First-principles data

Hg₆S₂SeTe₃ [P3m1] | Stillinger-Weber (force field) (remark: without LO-TO splitting) | highest zone-center phonon frequency: 325 cm⁻¹
Mo₂Ru₃Ni [P-6m2], +6.75% shear strain between [11-20] and [1-100] | HISS | calculated band gap: 0.00 eV
ScNiAl₂ [Cmcm] | r2SCAN+rVV10 | formation energy: -0.69 eV per atom
RbAgCl₂ [P4/nmm] | PET-OMat-S (machine-learned potential) (remark: without LO-TO splitting) | highest zone-center phonon frequency: 218 cm⁻¹